DFT results

Compound, Symmetry, Functional, Remark, Calculated band gap [eV]
Tb₂FeC₄, "Ibam, #72", r2SCAN+rVV10, 4f levels left out, 0.0